Calculated properties

compound; symmetry; functional; compression modulus [GPa]
SrPt2AuO6; Cmmm; r²SCAN; 186
BaGe2B6; R3m; r²SCAN; 94
CuSc2Te4; Fd-3m; r²SCAN; 54
Ac2Cu2O5; Pbam; r²SCAN+U; 137